Calculated properties

In3P2As (Imm2, no. 44) was studied in GGA-PBEsol, where its lattice constant a equals 4.207 Å, its lattice constant b equals 12.62 Å and its lattice constant c equals 5.941 Å.
Pd3PtGe4 (Cmc21, no. 36) was studied in GGA-PBEsol, where its density of states within about 0.4 eV of the Fermi level equals 0.280 states/eV per atom.
Sn6CuAu5 (P-3m1, no. 164) was studied in r2SCAN meta-GGA (remark: doubtful: it includes the strain energy of another functional's geometry), where its formation energy equals -0.1 eV per atom.
The point defect Au_Pt in PtIr (Pmmn, no. 59) (1 in 16) was studied in GGA-PBE, where its density of states within about 0.4 eV of the Fermi level equals 1.161 states/eV per atom.
Within GGA-PBEsol, the point defect Y_Sn^0 in AuCu3-type Sn3Y (32-atom cell) is found to have a density of states within about 0.4 eV of the Fermi level of 0.544 states/eV per atom.
rock-salt potassium fluoride (001) (13.6 Å film) was studied in PET-MAD-S 1.6+D3(BJ) (machine-learned potential), where its surface energy equals 0.3 J/m².
Within PBE0@PBE, ZrSiC2 (P63mc) is found to have a computed band gap of 2.2 eV.
Within PBE+D3(BJ), a 2D form of α-zirconium nitride bromide (1 layer) is found to have a hole mass (harmonic mean over directions) of 0.496 m_e.
A neutral Zn interstitial in Mg2CdZn2O5 (R3m) (30-atom cell, from the pure elements) was studied in DFT-LDA (remark: doubtful: it includes the strain energy of another functional's geometry), where its formation energy equals 1.8 eV.
Within r2SCAN meta-GGA, Al substituting for Ge (site 2 of 4) in Ge4STeSe2 (Pm) (1 in 16) (remark: doubtful: the moment doesn't fit the electron count, so bands are partly filled on this k-mesh) is found to have a computed widest gap near the Fermi level of 0.415 eV and a computed gap between filled and empty levels of 0.000 eV.
SbAs2P (Pm) was studied in PW91, where its volume equals 25 Å³ per atom.
Within GFN1-xTB (tight binding), Pb6SeSTe4 (Cmmm, no. 65) is found to have a shear modulus (Hill average) of 46.53 GPa, a Young's modulus (Hill average) of 120.4 GPa, a highest zone-centre vibration of the computed cell of 255.9 cm⁻¹, a Poisson's ratio (Hill average) of 0.294, a longitudinal speed of sound in a polycrystal of 4.174 km/s and a transverse speed of sound in a polycrystal of 2.256 km/s.
PbSiGe18 (Pm, no. 6) was studied in r2SCAN meta-GGA (remark: doubtful: it includes the strain energy of another functional's geometry), where its formation energy equals 0.0 eV per atom.
A 2D form of MoZrS4 (Pmmn, no. 59) (2 layers) was studied in PBE+D3(BJ), where its cleavage energy equals 0.5 J/m².
Within GGA-PBEsol, fergusonite lanthanum niobate (010) (C2/c, no. 15) (11.4 Å film) is found to have a surface energy of 1.0 J/m².
Within rev-vdW-DF2, RuFeBr6 (R3) (remark: doubtful) is found to have a net magnetic moment of 0.5 μB per atom.
Within optB88-vdW, Al4Co (I4/m, no. 87) is found to have a density of states within about 0.2 eV of the Fermi level of 0.465 states/eV per atom.
Na4CuPdF8 (P-1) was studied in GGA-PBEsol, where its volume equals 13 Å³ per atom.
Within PET-OMAD-S+D3(BJ) (machine-learned potential), a 2D form of Zn2NCl (P3m1, no. 156) (2 layers) is found to have a cleavage energy of 0.5 J/m².
The (110) surface of rock-salt NaBr (Fm-3m) (8.4 Å film) was studied in GGA-PBEsol, where its mean distance to the nearest neighbour equals 2.860 Å, its distance between the film's outermost nuclei equals 6.423 Å and its shortest distance between two atoms equals 2.842 Å.
Within GGA-PBE, PdCs2I2F4 (100) (C2/m, no. 12) (17.7 Å film) is found to have a computed smallest direct gap of 1.107 eV.
Within GGA-PBEsol, ilmenite nickel titanate (0001) (R-3, no. 148) (4.5 Å film) (remark: not the ground state) is found to have a largest spin moment on one atom of 1.467 μB.
tantalum hemicarbide (R-3m, no. 166) was studied in r2SCAN+SOC, where its density of states within about 0.2 eV of the Fermi level equals 0.462 states/eV per atom and its mean Fermi velocity equals 3.566 10⁵ m/s.
Within PET-OMat-S (machine-learned potential), ZnRu2Si (110) (P4/mmm, no. 123) (8.2 Å film) is found to have a surface energy of 1.8 J/m².